DFT results

GaPd₂Mn [I4/mmm], Mn_{Pd}[0], simulation box of 32 atoms
functional: r²SCAN
near-Fermi-level density of states (DOS, window half-width ≈ 0.4 eV): 0.393 states/eV per atom
spin polarisation in the vicinity of the Fermi level: -17.33 %
total magnetic moment per cell: 37.87 μ_B
maximum local spin moment: 4.126 μ_B

Ba2In5Ga3 [C222]
functional: vdW-DF2
near-Fermi-level density of states (DOS, window half-width ≈ 0.4 eV): 0.325 states/eV per atom

CuPdAgTa [P4/nmm]
functional: r²SCAN
near-Fermi-level density of states (DOS, window half-width ≈ 0.4 eV): 0.491 states/eV per atom

Ga₂NiRh₃ [P4/mmm], Pb_{Ga}, site fraction 1/8
functional: v2-sregTM
near-Fermi-level density of states (DOS, window half-width ≈ 0.4 eV): 0.618 states/eV per atom
spin polarisation in the vicinity of the Fermi level: -35.20 %
total magnetic moment per cell: 5.7 μ_B
maximum local spin moment: 0.889 μ_B

ZnPd₇Sb₂As₂ [C2/m], Al_{Zn}, site fraction 1/4
functional: r²SCAN
near-Fermi-level density of states (DOS, window half-width ≈ 0.4 eV): 0.408 states/eV per atom

ZnCoRhTi [F-43m]
functional: r²SCAN
near-Fermi-level density of states (DOS, window half-width ≈ 0.4 eV): 0.266 states/eV per atom

Zn₂NbHf [P4/mmm], Ti_{Hf}, site fraction 1/8
functional: r²SCAN
near-Fermi-level density of states (DOS, window half-width ≈ 0.4 eV): 0.578 states/eV per atom

AlNi₅SeS [Cmcm]
functional: HSE
near-Fermi-level density of states (DOS, window half-width ≈ 0.4 eV): 0.299 states/eV per atom

Zr₆Hf₂CN₇ [P-1], Sc_{Zr} (site 3 of 3), site fraction 1/12
functional: HSE
near-Fermi-level density of states (DOS, window half-width ≈ 0.4 eV): 0.245 states/eV per atom

V [Pm-3n]
functional: GGA-PBEsol
near-Fermi-level density of states (DOS, window half-width ≈ 0.4 eV): 1.401 states/eV per atom

AgRh₂Si [P4/mmm], Al_{Si}, site fraction 1/8
functional: HISS
near-Fermi-level density of states (DOS, window half-width ≈ 0.4 eV): 0.325 states/eV per atom

SnAgAu₆ [P-6m2]
functional: r²SCAN
near-Fermi-level density of states (DOS, window half-width ≈ 0.4 eV): 0.265 states/eV per atom

InNiLa [P31m], Pd_{Ni} (6-fold site), site fraction 1/9
functional: r²SCAN
near-Fermi-level density of states (DOS, window half-width ≈ 0.4 eV): 0.687 states/eV per atom

Sc5ZrRu6 [C2/m]
functional: r2SCAN+SOC
near-Fermi-level density of states (DOS, window half-width ≈ 0.4 eV): 0.753 states/eV per atom

SnAlAu₂Ba [P4/nmm], V_{Sn}[0], simulation box of 30 atoms
functional: vdW-DF2
near-Fermi-level density of states (DOS, window half-width ≈ 0.4 eV): 0.499 states/eV per atom

In₂TaTi₃ [P4/mmm], Nb_{Ta}, site fraction 1/4
functional: GGA-PBEsol
near-Fermi-level density of states (DOS, window half-width ≈ 0.4 eV): 0.886 states/eV per atom

MgV2O4 [Imma], S substituting for O (next to 2 Mg and 2 V), 1 in 16
functional: HSE
near-Fermi-level density of states (DOS, window half-width ≈ 0.4 eV): 0.000 states/eV per atom
total magnetic moment per cell: 16 μ_B
maximum local spin moment: 1.713 μ_B

NbSe₂ [P6₃/mmc], As_{Nb} (site 1 of 2), site fraction 1/12
functional: rMS-RPBEl
near-Fermi-level density of states (DOS, window half-width ≈ 0.4 eV): 0.595 states/eV per atom

InCuTe₂ [R3m], Te_{In}[0], simulation box of 28 atoms
functional: r2SCAN+D3(BJ)
near-Fermi-level density of states (DOS, window half-width ≈ 0.4 eV): 0.255 states/eV per atom

La2Ir3RhSi4 [C222], As substituting for Si (next to 4 Ir and 1 Si), 1 in 12
functional: r2SCAN+D3(BJ)
near-Fermi-level density of states (DOS, window half-width ≈ 0.4 eV): 0.380 states/eV per atom

Ga₆PdNi₃Ca [Amm2]
functional: HSE
near-Fermi-level density of states (DOS, window half-width ≈ 0.4 eV): 0.309 states/eV per atom
CaPd₄Ga₆–CaNi₄Ga₆ mixing energy (P-6m2 endmembers as reference): -1.242 meV/atom

PtTi₁₀Sb₅ [I422]
functional: N12
near-Fermi-level density of states (DOS, window half-width ≈ 0.4 eV): 1.037 states/eV per atom

Au2InSn3 [P-6m2], Hg substituting for Au (next to 1 Au, 1 In and 6 Sn), 1 in 12
functional: r²SCAN
near-Fermi-level density of states (DOS, window half-width ≈ 0.4 eV): 0.420 states/eV per atom

Pt₃V [Pm-3m]
functional: HSE
near-Fermi-level density of states (DOS, window half-width ≈ 0.4 eV): 0.462 states/eV per atom
spin polarisation in the vicinity of the Fermi level: 33.79 %
maximum local spin moment: 1.906 μ_B
experimental value: Pt3V (phase not stated): ordered moment = 1 μB (for V, 1.7 K, atomically ordered)